We ran DFT (PBEsol) on tetragonal lithium aluminum disulfide (LiAlS₂) (space group I4̄2d) and found that its electron band mass is 0.43 m₀.
We ran DFT (r2SCAN) on rhombohedral CdMgS₂ (space group R3̄m) and found that its lowest zone-centre optic mode frequency (negative when imaginary) is 62.03 cm^-1.
We ran PET-OMAD-S (machine-learned potential) on Y2CuIn (space group P4/mmm) and found that its atomic volume is 22.8 A^3/atom.
We ran DFT (PBEsol) on monoclinic PbSn₄Te₅ (space group C2/m) and found that its ΔEf is -0.31 eV atom⁻¹.